Computed values

Q: What does RPBE//rev-vdW-DF2 give for the step CH$_3$OH* → CH$_3$* + OH* on the (111) surface of rhodium precovered with 1.9 (Cp) per nm² (1.57 nm² surface supercell) (remark: a lower path, on which other bonds change too, may exist; it binds differently on the clean surface; the clean surface's cell may differ in width)?
A: The coverage-induced shift of the transition-state energy from its clean-surface value, both relative to the gas phase is 0.36 eV.

Q: What does RPBE//rev-vdW-DF2 give for the step HCHO* → CH$_2$* + O* on DMBD-precovered Ru(0001) (1.3 DMBD/nm²) (1.59 nm² cell, dmbd: 2,3-dimethylbutadiene) (remark: the clean surface's cell may differ in width)?
A: The coverage-induced shift of the transition-state energy from its clean-surface value, both relative to the gas phase is 0.05 eV.